DFT results

[HSE06] Au4PdSn3 (space group Pmm2, #25): E_form = -0.08 eV per atom